First-principles data

B8 magnesium telluride, +1.5% equibiaxial strain in (0001) | PBEsol (remark: without LO-TO splitting) | highest optical phonon frequency at Γ 303 cm-1
Mo3 S6 Se2 Sn1 (P3m1, no. 156) | r²SCAN+D3(BJ) (remark: without LO-TO splitting) | highest optical phonon frequency at Γ 448 cm-1